Pt3Ru (space group #123) by r2SCAN meta-GGA → average imaginary part of the interband relative permittivity (800–2500 nm) 96
SrGa2Sn2 (space group I4/mmm) by r2SCAN meta-GGA → average imaginary part of the interband relative permittivity (800–2500 nm) 11
SrAu11Sn (space group C2/m) by r2SCAN meta-GGA → average imaginary part of the interband relative permittivity (800–2500 nm) 53
Ca2Mg (space group #139) by r2SCAN meta-GGA → average imaginary part of the interband relative permittivity (800–2500 nm) 19